PBEsol+SOC run on RuFeSc2 in P4/mmm, tetragonal finished: density of states within about 0.4 eV of the Fermi energy = 1.162 states/eV per atom, maximum spin magnetic moment on a single atom = 1.336 μB, magnitude of the largest atomic orbital magnetic moment = 0.083 μB
DFT (LDA) run on Ca2Mg3InZn4 in C222 finished: density of states within about 0.4 eV of the Fermi energy = 0.504 states/eV per atom